Compound	Space group	Method	Magnetic moment [μ_B/atom]
cobalt cyanamide (CoCN₂)	P6₃/mmc	r²SCAN+rVV10	0.0
Be2 Mg1 N2	P-3m1	r2SCAN	0.0